1. CoCl2, 2D sheet, +3.6% in-plane biaxial strain: LDA E_vac − EF 6.2 eV
2. NbSe2, 2D sheet: r2SCAN E_vac − EF 5.7 eV